First-principles data

crystal & symmetry & case & functional & net spin magnetization summed over all Hf sites [electrons] & net spin magnetization summed over all Mo sites [electrons] & net spin magnetization summed over all O sites [electrons] \\
\hline
monoclinic hafnium oxide & P21/c, monoclinic & Mo in an interstitial position (Mo_i), charge state -1, total spin 1/2, approximate point group C1 & r2SCAN on HSE06 geometries & -0.05 & 0.86 & 0.19 \\